| Crystal | Symmetry | Case | Functional | E$_{strain}$ [meV atom⁻¹] | Uniaxial stress (tension positive) [GPa] |
|---|---|---|---|---|---|
| wurtzite GaSb | P6$_{3}$mc | -1% uniaxial strain along [0001] | DFT-PBE | 0.952 | -0.902 |